DFT results

According to MEAM (force field), aluminum nitride (AlN) in R3m (-0.8% uniaxial strain along [0001]) has a strain energy of 0.516 meV atom⁻¹ and a uniaxial normal stress (compression negative) of -1.993 GPa.
At the SCAN+rVV10 level, Ba4PbO5 in I4 (+3% biaxial strain in the (001) plane) shows a strain energy of 14.57 meV atom⁻¹ and a mean biaxial stress (tension positive) of 3.776 GPa.
At the HSE03 level, NiAs-type SnCu (-2.4% biaxial strain in the (10-10) plane) (remark: doubtful) shows a strain energy of 9.315 meV atom⁻¹.
According to GGA-PBEsol, strontium metavanadate (SrV2O6) in C2/m (+2.4% biaxial strain in the (010) plane) has a strain energy of 4.187 meV atom⁻¹.
At the r²SCAN level, ordered MgS0.25Se0.75 in Pm-3m (-1.6% uniaxial strain along [110]) shows a strain energy of 2.008 meV atom⁻¹ and a uniaxial normal stress (compression negative) of -2.031 GPa.
At the r²SCAN level, half-Heusler titanium cobalt antimonide (+1.5% biaxial strain in the (001) plane, other dimensions held) shows a strain energy of 7.716 meV atom⁻¹ and a mean biaxial stress (tension positive) of 5.255 GPa.
At the PET-MAD-S 1.6 (machine-learned potential) level, ordered PbGe0.25Sn0.75 in Cmm2 (+2.4% uniaxial strain along [001]) shows a strain energy of 1.916 meV atom⁻¹ and a uniaxial normal stress (compression negative) of 0.721 GPa.
According to GFN1-xTB (tight binding), ordered Ga0.75Al0.25P in R3m (-1.6% uniaxial strain along [0001]) has a strain energy of 2.168 meV atom⁻¹ and a uniaxial normal stress (compression negative) of -1.971 GPa.